Within DD-PBE0 on HSE06 geometries, the Y_Hf-Mg_Hf complex in monoclinic HfO2 (P21/c) (charge 0, spin 1/2, about C1 symmetry, nucleus: O with 1 O at 1.32 Å, 1 Hf at 2.29 Å and 1 Mg at 2.30 Å, with the most spin) (remark: the sign means little, as η is near 1) is found to have a ¹⁷O NQCC of 15.0 MHz. Within DD-PBE0 on HSE06 geometries, Nb on Zr's site in monoclinic ZrO2 (P21/c) (charge 0, spin 1/2, about C1 symmetry, nucleus: O with 2 Zr at 2.07 to 2.08 Å and 1 Nb at 2.08 Å, 2.08 Å from the atom with the most spin) (remark: the sign means little, as η is near 1) is found to have a ¹⁷O NQCC of 1.05 MHz. Within HSE06, the Zn_Al-Si_Al complex in alpha-Al2O3 (charge -1, spin 1/2, about C1 symmetry, nucleus: O with 1 Si at 1.74 Å and 3 Al at 1.89 to 2.08 Å, 1.74 Å from the atom with the most spin) (remark: this charge is never the stable one; the sign means little, as η is near 1) is found to have a ¹⁷O NQCC of -3.01 MHz and a quadrupole asymmetry parameter of 0.90. Within r2SCAN on HSE06 geometries, Ca on Y's site next to a vacancy of O in cubic Y2O3 (Ia-3) (charge 0, spin 1/2, on the Y site with 6 O at a mean 2.28 Å, about C1 symmetry, nucleus: O with 4 Y at 2.25 to 2.32 Å, 4.54 Å from the atom with the most spin) is found to have a ¹⁷O NQCC of 0.59 MHz and a local spin population from Voronoi analysis of 0.037 electrons.